First-principles data

r2SCAN+rVV10 predicts that Ru/Cu(100) (single Ru adatom, 0.25 ML S) (remark: functionals disagree on its spin; the added element's arrangement is assumed) has a nearest Cu neighbor distance in the transition-state geometry of the most favorable hop of 2.41 angstrom, a saddle-point height over the outermost atom of the clean surface, lowest-energy hopping path of 0.39 angstrom, a Bader partial charge at the lowest-barrier hop's transition state of 0.39 e and a magnitude of the adatom's Hirshfeld spin moment at the transition state of the lowest-barrier hop of 2.50 Bohr magnetons.